SOGGA run on Ti3Fe4Ga (P4/mmm), (110) surface, 4.1 Å film (remark: doubtful: it includes the strain energy of another functional's geometry) finished: γ_surf = 2.45 J/m2
MACE-MPA-0 (machine-learned potential) run on (001) IrRu surface (Pmma), slab thickness = 9.4 Å finished: γ_surf = 2.61 J/m2
PBEsol run on (001) Cu4Y surface (I4/mmm), slab thickness = 6.7 Å finished: γ_surf = 1.32 J/m2
LDA run on (110) BaCuGa2Pd surface (P4/nmm), slab thickness = 10.9 Å (remark: doubtful: it includes the strain energy of another functional's geometry) finished: γ_surf = 0.99 J/m2
HISS run on (11-20) Cu2Se2Sr surface (P-3m1), slab thickness = 6.2 Å (remark: doubtful: it includes the strain energy of another functional's geometry) finished: γ_surf = 0.46 J/m2
mBEEF run on MgZnS2 (Pnma), (001) surface, 13.7 Å film (remark: doubtful: it includes the strain energy of another functional's geometry) finished: γ_surf = 0.49 J/m2
PBEsol run on (11-20) CdMg2Te4Zn surface (R3m), slab thickness = 6.7 Å finished: γ_surf = 0.34 J/m2
PBEsol run on (110) Ga2Mg surface (I4/mmm), slab thickness = 8.6 Å finished: γ_surf = 0.64 J/m2
r2SCAN+SOC run on (100) MoTaV surface (P4/nmm), slab thickness = 4.7 Å finished: γ_surf = 3.10 J/m2
r²SCAN run on (100) BiS3Sc surface (P2_1/m), slab thickness = 12.2 Å finished: γ_surf = 0.57 J/m2
optB88-vdW run on (11-20) C4Ta2WZr surface (R3m), slab thickness = 7.9 Å (remark: doubtful: it includes the strain energy of another functional's geometry) finished: γ_surf = 3.31 J/m2
HSE06 run on (010) ytterbium tantalate surface (P2/c), slab thickness = 5.3 Å (remark: doubtful: it includes the strain energy of another functional's geometry) finished: γ_surf = 0.62 J/m2
LDA run on (11-20) Ag2AuPt surface (P-6m2), slab thickness = 7.0 Å (remark: doubtful: it includes the strain energy of another functional's geometry) finished: γ_surf = 1.89 J/m2
OFR2 run on (10-10) AuSbSn2 surface (R-3m), slab thickness = 7.3 Å (remark: doubtful: it includes the strain energy of another functional's geometry) finished: γ_surf = 0.48 J/m2
r²SCAN run on (11-20) AuPt2Sr6 surface (P-31m), slab thickness = 11.1 Å finished: γ_surf = 0.62 J/m2
AM05 run on (11-20) Mg2Pb3S3Se2 surface (R-3m), slab thickness = 6.0 Å (remark: doubtful: it includes the strain energy of another functional's geometry) finished: γ_surf = 0.63 J/m2